DFT results

Crystal & Symmetry & System & Method & Remark & Result & measured \\
\hline
SnSSe & - & atomically thin sheet & r²SCAN+rVV10 & doubtful & ionisation energy 6.59 eV & - \\
tetragonal CoPdPt$_2$Ge$_2$Si$_2$ & I4mm & - & GGA-PBEsol & - & atomic volume 14.1 Å³ per atom & - \\
monoclinic TaPt$_3$S$_2$Se$_6$ & Pm & - & PBE+D3(BJ) & doubtful & density of states within about 0.4 eV of the Fermi energy 0.256 states/eV per atom & - \\
monoclinic Pt$_2$Pd$_2$GeSi$_3$ & Pm & -2.4% biaxial strain in the (001) plane, other dimensions held & r2SCAN meta-GGA & - & density of states within about 0.2 eV of the Fermi energy 0.250 states/eV per atom & - \\
CdS & P63mc & - & r2SCAN meta-GGA & - & lowest ω$_{opt}$(Γ) (< 0 if imaginary) 33.50 cm-1; mean electronic dielectric constant ε$_∞$ 5.452; static refractive index n(0) averaged over directions 2.335 & CdS (wurtzite, P63mc): electronic permittivity = 5.31, refractive index = 2.529 \\
monoclinic Ga$_6$P$_4$SbAs & Cm & on the lattice of Al6P4SbAs & GGA-PBEsol & - & mean NN distance 2.395 Å; average distance from the Ga site to its 4 nearest neighbors 2.435 Å & - \\
Al5BN3P3 & Cm & at 6 GPa & DFT-LDA & - & density of states within about 0.4 eV of the Fermi energy 0.077 states/eV per atom & - \\
Bi$_2$Sb$_4$Se$_3$Te$_6$ & - & atomically thin sheet & HSE06 hybrid DFT & - & ionisation energy 5.45 eV & - \\